First-principles data

## As$_2$SO$_2$ in C2, +4.5% equibiaxial strain in (001)
LDA results
electron effective mass m*: 0.81 m₀

## Zn$_5$Se$_4$Te in R3m
r2SCAN results
electron effective mass m*: 0.12 m₀

## magnesium tantalate in P4$_2$/mnm, +3% uniaxial strain parallel to [110]
HSE06 results
electron effective mass m*: 1.78 m₀

## tetragonal perovskite potassium niobium oxide
WC results
remark: doubtful: the cells may differ in a second way, such as a distortion that only some of them made, so their differences needn't come from the stated change
electron effective mass m*: 0.40 m₀

## TlCaSbCl$_6$ in P312, in the CsCaSbCl$_6$ lattice
MS2 results
electron effective mass m*: 1.31 m₀

## BaLa$_2$MgS$_5$ in I4/mcm, -1% uniaxial strain parallel to [110]
PBEsol results
electron effective mass m*: 0.46 m₀

## LiHTe in Pmc2$_1$, +1.5% equibiaxial strain in (100)
rev-vdW-DF2 results
electron effective mass m*: 0.44 m₀

## Sr$_2$TaNO$_3$ in Immm
HSE06 results
remark: doubtful
electron effective mass m*: 0.28 m₀